Computed values

We ran r2SCAN on monoclinic Y₄SnPTe₂ (P2/m) and found that its density of states within about 0.4 eV of the Fermi level is 0.292 states/eV per atom.